Relaxed structures from a DFT study of P on As's site at the perfect screw dislocation in GaAs (F-43m)

They can include metastable forms and reference structures, such as a clean host or a free molecule. Learned potentials proposed many of the starting structures, and made any amorphous part.

The defect in the dipole's cell (As287Ga288P, charge +2), relaxed in r2SCAN:
576
Lattice="21.2493 -19.6576 2.0034 20.655 19.6576 -2.0062 0 0 16.0337" pbc="T T T"
Ga 30.106 10.235 -0.985
As 27.776 9.463 -0.77
Ga 13.836 6.886 -0.674
As 13.841 9.342 -0.745
As 25.456 6.19 -0.564
Ga 16.153 10.176 -0.595
Ga 23.116 10.269 -0.571
As 16.153 12.633 -0.56
Ga 25.428 13.561 -0.602
As 18.504 6.127 -0.503
Ga 20.811 6.972 -0.487
As 20.804 9.426 -0.531
As 23.111 12.723 -0.51
Ga 18.462 13.476 -0.474
Ga 18.531 3.675 -0.356
As 18.441 15.931 -0.326
Ga 20.742 16.786 -0.298
Ga 16.428 0.382 -0.041
Ga 23.194 0.444 -0.035
Ga 40.745 0.405 0.015
As 20.663 19.235 -0.035
Ga 5.791 0.48 0.11
Ga 29.984 0.553 0.286
As 25.688 -3.668 0.412
Ga 14.124 -2.955 0.383
As 5.689 2.919 0.385
Ga 35.993 3.619 0.415
Ga 27.995 -2.827 0.511
As 33.679 2.741 0.578
Ga 8.005 3.689 0.623
As 11.855 -3.884 0.691
As 8.009 6.155 0.739
Ga 11.813 -6.298 0.767
As 30.405 -6.964 0.86
Ga 31.286 6.969 0.886
As 10.335 9.391 0.994
As 31.293 9.42 0.969
As 9.461 -6.97 1.111
Ga 10.329 6.929 1.07
Ga 32.719 -6.182 1.204
As 28.942 6.253 1.195
Ga 12.666 10.16 1.216
As 32.722 -3.698 1.299
As 12.726 2.783 1.335
Ga 28.939 3.833 1.26
Ga 26.608 10.292 1.274
As 15.014 6.093 1.378
Ga 24.287 7.012 1.446
As 17.32 9.381 1.428
As 24.291 9.464 1.415
As 26.615 12.748 1.353
Ga 14.982 13.442 1.431
Ga 7.041 -2.768 1.524
Ga 15.027 3.635 1.525
As 21.982 6.164 1.525
Ga 17.326 6.925 1.478
Ga 19.632 10.221 1.476
As 19.622 12.676 1.526
Ga 21.932 13.519 1.52
As 4.739 -3.639 1.58
Ga 35.051 -2.937 1.581
As 26.656 2.912 1.579
As 10.715 -0.57 1.66
As 19.702 2.854 1.686
Ga 21.997 3.711 1.669
As 21.898 15.97 1.68
As 34.937 -0.487 1.884
Ga 12.948 0.368 1.921
Ga 26.607 0.45 1.932
As 17.498 -0.452 2.034
As 24.345 -0.396 2.004
Ga 2.288 0.438 2.002
Ga 19.784 0.409 1.988
Ga 37.257 0.381 1.991
As 6.958 -0.334 2.095
As 20.016 -16.804 2.282
Ga 22.32 -15.952 2.303
As 22.191 -3.693 2.301
Ga 17.569 -2.903 2.284
Ga 24.486 -2.839 2.345
As 22.287 -13.499 2.442
As 19.921 -6.988 2.446
As 15.27 -3.751 2.406
As 37.186 2.819 2.365
Ga 4.538 3.728 2.407
Ga 17.635 -12.738 2.484
Ga 24.599 -12.666 2.52
As 17.622 -10.282 2.538
Ga 19.936 -9.444 2.493
Ga 15.282 -6.203 2.538
Ga 22.229 -6.148 2.455
As 15.316 -13.578 2.578
As 24.593 -10.207 2.553
As 26.907 -6.914 2.619
As 29.264 -3.639 2.633
Ga 10.614 -2.914 2.61
Ga 12.97 -9.471 2.75
Ga 26.905 -9.373 2.689
As 9.176 3.009 2.726
Ga 32.485 3.661 2.702
As 12.971 -7.024 2.768
Ga 29.235 -6.115 2.8
As 32.485 6.118 2.811
Ga 30.037 0.616 2.881
Ga 30.112 10.26 3.024
Ga 9.077 0.604 3.069
As 11.522 6.105 3.143
As 33.922 -7.045 3.206
Ga 8.29 -6.097 3.18
As 30.136 3.021 3.208
Ga 11.524 3.636 3.235
Ga 27.763 7.045 3.235
As 27.78 9.488 3.25
Ga 31.574 -2.96 3.338
Ga 13.838 6.916 3.342
As 13.829 9.379 3.275
As 8.316 -3.629 3.357
As 25.46 6.203 3.44
Ga 16.149 10.19 3.415
Ga 23.116 10.261 3.438
Ga 25.427 13.547 3.404
As 18.499 6.117 3.507
Ga 20.807 6.965 3.52
As 20.804 9.418 3.478
As 16.141 12.648 3.452
As 23.111 12.713 3.497
Ga 18.453 13.486 3.538
As 36.225 -3.758 3.571
Ga 3.546 -2.835 3.647
As 16.215 2.812 3.59
Ga 25.465 3.753 3.551
Ga 38.528 -2.906 3.696
As 23.175 2.896 3.69
Ga 18.521 3.662 3.654
As 18.422 15.941 3.69
Ga 20.726 16.793 3.718
As 38.463 -0.453 3.946
As 27.936 -0.328 3.912
As 3.386 -0.396 3.99
As 20.962 -0.42 4.013
Ga 16.264 0.374 3.977
Ga 33.965 0.38 4.012
Ga 40.758 0.405 4
Ga 23.232 0.451 3.978
As 20.633 19.241 3.997
As 13.939 -0.482 4.075
Ga 5.654 0.437 4.076
As 31.74 -0.587 4.183
As 23.484 -16.772 4.284
Ga 18.844 -15.991 4.316
As 18.74 -3.724 4.302
Ga 21.037 -2.87 4.277
Ga 18.765 -6.177 4.445
As 25.691 -3.643 4.405
Ga 14.081 -2.925 4.392
As 5.711 2.905 4.396
Ga 36.021 3.651 4.429
As 18.809 -13.537 4.466
As 25.763 -13.477 4.531
Ga 21.122 -12.695 4.455
As 21.108 -10.239 4.499
Ga 23.422 -9.402 4.54
As 16.456 -7.017 4.528
As 23.411 -6.942 4.484
Ga 27.986 -2.773 4.463
Ga 14.158 -12.749 4.625
Ga 16.464 -9.469 4.559
Ga 25.724 -6.107 4.576
As 33.714 2.793 4.58
Ga 28.076 -12.662 4.705
As 14.151 -10.302 4.702
As 28.075 -10.208 4.715
As 11.747 -3.66 4.678
Ga 7.999 3.829 4.684
Ga 11.762 -6.142 4.768
As 7.988 6.252 4.763
Ga 30.4 -9.436 4.945
As 30.408 -6.977 4.864
Ga 31.294 6.965 4.874
As 10.336 9.411 5.003
As 31.293 9.417 4.969
As 9.453 -6.939 5.128
Ga 10.333 6.95 5.077
Ga 32.76 -6.314 5.202
Ga 28.911 3.805 5.231
As 28.955 6.235 5.197
As 32.803 -3.894 5.278
Ga 12.66 10.184 5.26
Ga 26.603 10.288 5.293
As 12.72 2.733 5.373
As 15.01 6.074 5.383
As 17.32 9.378 5.431
As 24.288 9.458 5.427
As 26.602 12.738 5.371
Ga 7.063 -2.812 5.499
Ga 15.025 3.609 5.541
As 21.981 6.163 5.534
Ga 17.322 6.919 5.486
Ga 24.286 7.007 5.453
Ga 19.633 10.22 5.481
As 19.628 12.677 5.529
Ga 14.977 13.446 5.455
Ga 21.94 13.522 5.525
As 4.748 -3.658 5.582
Ga 35.075 -2.965 5.589
As 26.636 2.95 5.574
Ga 9.042 0.551 5.674
As 19.704 2.854 5.691
Ga 21.998 3.713 5.668
As 21.912 15.976 5.679
As 35.147 -0.507 5.92
Ga 26.709 0.511 5.856
As 17.506 -0.457 5.981
As 6.833 -0.392 6.025
As 24.435 -0.382 6.005
Ga 19.786 0.407 5.962
Ga 37.396 0.382 6.017
Ga 12.851 0.328 6.137
Ga 2.278 0.438 6.05
As 20.014 -16.806 6.287
Ga 22.318 -15.959 6.307
As 22.217 -3.678 6.318
Ga 17.565 -2.905 6.277
As 22.29 -13.504 6.449
As 15.266 -3.757 6.387
Ga 24.521 -2.83 6.359
As 37.208 2.817 6.369
Ga 4.534 3.727 6.39
Ga 17.646 -12.723 6.494
Ga 24.601 -12.666 6.529
Ga 19.945 -9.433 6.504
As 19.933 -6.976 6.46
Ga 15.282 -6.209 6.533
Ga 22.244 -6.136 6.467
As 15.329 -13.555 6.594
As 17.631 -10.269 6.552
As 24.589 -10.211 6.56
As 26.896 -6.936 6.62
As 29.208 -3.67 6.601
Ga 12.969 -9.47 6.721
Ga 26.906 -9.396 6.69
As 12.964 -7.02 6.715
As 31.703 -0.617 6.712
As 9.171 2.865 6.657
Ga 32.52 3.676 6.684
Ga 29.214 -6.136 6.796
Ga 10.612 -3.016 6.825
As 32.472 6.126 6.816
Ga 30.108 10.236 7.034
Ga 31.531 -3.042 7.146
As 10.698 -0.592 7.086
As 11.507 6.099 7.144
Ga 8.269 -6.107 7.204
As 30.131 3.035 7.207
Ga 11.479 3.636 7.209
Ga 27.77 7.017 7.248
As 33.906 -7.014 7.278
Ga 29.8 0.685 7.342
Ga 13.836 6.887 7.344
As 13.841 9.343 7.274
As 27.779 9.462 7.259
As 8.274 -3.652 7.4
Ga 16.153 10.179 7.422
Ga 23.119 10.267 7.447
Ga 25.43 13.558 7.419
As 18.506 6.127 7.514
As 25.459 6.199 7.452
Ga 20.813 6.972 7.529
As 20.807 9.425 7.487
As 16.151 12.637 7.457
As 23.113 12.721 7.508
Ga 18.461 13.477 7.543
As 36.205 -3.755 7.61
Ga 3.563 -2.826 7.647
As 16.239 2.817 7.605
Ga 25.45 3.755 7.573
Ga 38.509 -2.905 7.722
As 23.165 2.893 7.696
Ga 18.533 3.676 7.66
As 18.438 15.931 7.689
Ga 20.74 16.785 7.718
Ga 33.827 0.364 7.835
As 38.436 -0.458 8.028
As 3.487 -0.383 8.002
As 20.95 -0.415 8.009
As 27.803 -0.399 8.023
Ga 16.427 0.382 7.977
Ga 23.244 0.447 7.97
Ga 40.727 0.404 8.044
As 20.662 19.234 7.983
As 14.189 -0.505 8.06
Ga 5.792 0.48 8.128
As 23.476 -16.769 8.297
Ga 18.854 -15.982 8.327
As 18.729 -3.716 8.306
Ga 21.03 -2.865 8.28
As 25.713 -3.65 8.428
Ga 14.124 -2.955 8.401
As 5.69 2.92 8.402
Ga 36.004 3.622 8.423
As 18.816 -13.532 8.473
As 25.766 -13.474 8.542
Ga 21.128 -12.692 8.461
As 21.113 -10.237 8.507
As 16.445 -7.009 8.537
As 23.417 -6.943 8.495
Ga 18.757 -6.172 8.452
Ga 28.042 -2.852 8.531
Ga 14.151 -12.73 8.633
Ga 16.456 -9.464 8.569
Ga 23.427 -9.402 8.55
Ga 25.732 -6.115 8.588
As 33.676 2.756 8.569
Ga 8.005 3.691 8.64
Ga 28.073 -12.637 8.749
As 14.132 -10.273 8.709
As 28.076 -10.185 8.74
As 11.855 -3.883 8.709
Ga 11.814 -6.297 8.785
As 8.01 6.158 8.755
As 30.399 -6.945 8.871
Ga 31.297 6.949 8.899
Ga 30.408 -9.418 8.959
As 10.334 9.397 9.007
As 31.292 9.404 8.985
As 9.462 -6.97 9.13
Ga 10.329 6.933 9.085
Ga 32.699 -6.129 9.221
As 28.958 6.205 9.219
Ga 12.662 10.174 9.226
As 32.667 -3.618 9.321
Ga 28.889 3.771 9.282
Ga 26.612 10.282 9.302
As 12.726 2.782 9.35
As 15.015 6.091 9.393
As 17.321 9.381 9.442
As 24.292 9.46 9.436
As 26.616 12.741 9.376
Ga 14.979 13.453 9.444
Ga 7.043 -2.769 9.542
Ga 15.027 3.633 9.541
As 21.982 6.162 9.543
Ga 17.327 6.925 9.494
Ga 24.288 7.009 9.466
Ga 19.632 10.221 9.492
As 19.624 12.675 9.541
Ga 21.933 13.517 9.536
As 4.741 -3.641 9.598
Ga 35.015 -2.918 9.599
As 26.614 2.941 9.599
As 10.714 -0.57 9.678
As 19.705 2.853 9.701
Ga 21.999 3.711 9.684
As 21.9 15.969 9.693
As 34.836 -0.473 9.934
Ga 12.947 0.367 9.938
As 17.504 -0.453 10.046
As 24.394 -0.393 10.025
Ga 2.287 0.438 10.018
Ga 19.792 0.407 9.995
Ga 37.192 0.379 10.028
Ga 26.644 0.521 9.963
As 6.961 -0.335 10.111
As 20.01 -16.804 10.303
Ga 22.316 -15.952 10.322
As 22.205 -3.687 10.319
Ga 17.571 -2.904 10.297
As 15.271 -3.753 10.422
Ga 24.507 -2.842 10.367
As 37.165 2.818 10.389
Ga 4.538 3.727 10.424
As 22.287 -13.498 10.46
Ga 17.636 -12.737 10.5
Ga 24.6 -12.664 10.537
Ga 19.939 -9.442 10.51
As 19.926 -6.984 10.463
Ga 22.236 -6.144 10.473
As 15.315 -13.577 10.59
As 17.624 -10.281 10.555
As 24.595 -10.204 10.57
As 26.913 -6.904 10.641
Ga 15.281 -6.206 10.555
Ga 10.613 -2.916 10.628
Ga 26.909 -9.367 10.707
As 29.263 -3.619 10.687
As 9.177 3.01 10.742
Ga 32.526 3.63 10.725
Ga 12.969 -9.479 10.766
As 12.97 -7.031 10.785
Ga 29.245 -6.112 10.828
As 32.478 6.09 10.831
Ga 30.112 10.245 11.043
Ga 9.078 0.605 11.086
As 33.916 -7.025 11.209
Ga 8.289 -6.1 11.199
As 30.157 2.964 11.22
As 11.522 6.105 11.157
Ga 11.524 3.637 11.251
Ga 27.776 7 11.269
As 13.829 9.38 11.281
As 27.786 9.454 11.271
As 8.316 -3.632 11.376
Ga 31.549 -2.887 11.427
Ga 13.838 6.916 11.354
Ga 16.149 10.191 11.427
Ga 25.425 13.549 11.42
As 18.498 6.115 11.522
As 25.458 6.2 11.466
Ga 20.806 6.963 11.538
As 20.803 9.417 11.494
Ga 23.114 10.259 11.456
As 16.142 12.649 11.46
As 23.11 12.712 11.513
As 36.215 -3.746 11.579
As 16.215 2.81 11.605
Ga 25.45 3.757 11.613
Ga 18.455 13.486 11.551
Ga 38.521 -2.903 11.708
Ga 3.547 -2.834 11.661
As 23.165 2.891 11.71
Ga 18.521 3.661 11.669
As 18.426 15.941 11.697
Ga 20.73 16.793 11.729
Ga 29.907 0.696 11.919
As 38.451 -0.451 11.955
As 3.389 -0.396 12.003
As 20.961 -0.425 12.019
As 27.793 -0.394 12.031
Ga 16.264 0.372 11.989
Ga 23.232 0.445 11.992
Ga 40.75 0.406 12.01
As 20.64 19.241 12.001
As 13.938 -0.484 12.089
Ga 5.657 0.437 12.09
Ga 33.849 0.376 12.103
As 23.483 -16.772 12.301
Ga 18.831 -15.996 12.336
As 18.737 -3.728 12.316
Ga 21.034 -2.874 12.292
As 25.677 -3.657 12.444
Ga 14.079 -2.928 12.407
As 5.712 2.904 12.411
As 18.802 -13.542 12.484
As 25.763 -13.477 12.548
Ga 21.117 -12.699 12.472
As 21.104 -10.243 12.516
As 16.453 -7.024 12.544
As 23.405 -6.949 12.504
Ga 18.761 -6.182 12.461
Ga 35.998 3.635 12.459
Ga 14.154 -12.765 12.644
Ga 16.46 -9.477 12.576
Ga 23.419 -9.408 12.558
Ga 25.719 -6.121 12.602
Ga 27.99 -2.858 12.567
P 31.714 -0.609 12.553
Ga 28.076 -12.662 12.721
As 14.145 -10.316 12.72
As 28.076 -10.208 12.732
As 11.746 -3.665 12.694
As 33.681 2.787 12.651
Ga 8 3.828 12.7
Ga 11.76 -6.149 12.785
As 7.988 6.25 12.779
As 30.411 -6.978 12.888
Ga 31.291 6.937 12.906
Ga 30.402 -9.439 12.963
As 10.338 9.406 13.019
As 31.289 9.395 12.988
As 9.452 -6.951 13.145
Ga 10.334 6.946 13.093
Ga 32.761 -6.308 13.21
As 28.964 6.163 13.233
As 32.815 -3.88 13.305
Ga 12.664 10.176 13.268
Ga 26.601 10.286 13.302
As 12.72 2.732 13.388
Ga 28.923 3.714 13.365
As 15.009 6.074 13.397
As 17.319 9.378 13.445
As 24.286 9.456 13.444
As 26.601 12.737 13.383
Ga 7.062 -2.812 13.515
Ga 17.321 6.919 13.501
Ga 24.283 7.005 13.479
Ga 19.631 10.221 13.497
As 19.626 12.677 13.544
Ga 14.984 13.44 13.467
Ga 21.939 13.523 13.54
As 4.747 -3.656 13.598
Ga 35.09 -2.954 13.611
As 26.617 2.918 13.617
Ga 15.025 3.609 13.556
As 21.978 6.161 13.55
Ga 9.042 0.551 13.691
As 19.701 2.852 13.707
Ga 21.995 3.71 13.695
As 21.911 15.978 13.694
As 35.145 -0.502 13.94
As 17.5 -0.461 13.993
As 6.834 -0.392 14.041
As 24.369 -0.397 14.041
Ga 19.779 0.404 13.971
Ga 37.392 0.387 14.023
Ga 26.629 0.487 13.995
Ga 2.282 0.439 14.061
Ga 12.853 0.327 14.152
As 20.008 -16.807 14.304
Ga 22.314 -15.96 14.322
As 22.195 -3.691 14.336
Ga 17.56 -2.908 14.292
As 15.262 -3.762 14.402
Ga 24.492 -2.842 14.391
As 37.203 2.816 14.393
Ga 4.534 3.725 14.405
As 22.287 -13.507 14.465
Ga 17.635 -12.733 14.513
Ga 24.599 -12.67 14.546
Ga 19.937 -9.441 14.522
As 19.923 -6.986 14.477
Ga 15.278 -6.215 14.549
Ga 22.232 -6.147 14.486
As 15.316 -13.569 14.618
As 17.622 -10.279 14.569
As 24.587 -10.215 14.578
As 26.894 -6.944 14.643
Ga 12.963 -9.483 14.74
Ga 26.905 -9.403 14.71
As 12.96 -7.03 14.732
As 29.227 -3.689 14.667
As 9.172 2.864 14.674
Ga 29.216 -6.152 14.826
Ga 10.612 -3.017 14.841
Ga 32.434 3.654 14.781
As 32.463 6.111 14.854
As 31.686 -0.644 14.977
As 10.699 -0.593 15.101
Ga 8.268 -6.109 15.218
Ga 31.573 -3.075 15.21
Ga 11.479 3.634 15.226
As 11.507 6.097 15.161
As 33.915 -7.024 15.28
As 30.125 2.857 15.315
Ga 27.762 7.02 15.256
As 8.273 -3.653 15.415
As 36.226 -3.763 15.62
As 16.237 2.818 15.622
Ga 25.458 3.742 15.631
Ga 38.525 -2.908 15.733
Ga 3.561 -2.824 15.662
As 23.162 2.891 15.718
Ga 33.85 0.339 15.877
As 38.463 -0.459 16.019
As 3.486 -0.382 16.017
As 20.914 -0.421 16.028
As 27.774 -0.401 16.019
As 14.189 -0.505 16.076
As 23.476 -16.769 16.311
Ga 18.849 -15.984 16.345
As 18.717 -3.722 16.323
Ga 21.014 -2.87 16.299
As 18.812 -13.535 16.491
Ga 21.124 -12.697 16.478
As 21.108 -10.243 16.524
As 23.406 -6.953 16.512
Ga 18.75 -6.177 16.47
As 25.765 -13.477 16.559
Ga 16.449 -9.47 16.587
Ga 23.42 -9.409 16.567
As 16.439 -7.015 16.554
Ga 25.718 -6.125 16.606
Ga 14.138 -12.741 16.659
As 14.126 -10.282 16.729
Ga 28.072 -12.642 16.766
As 28.075 -10.192 16.758
Ga 30.408 -9.431 16.978
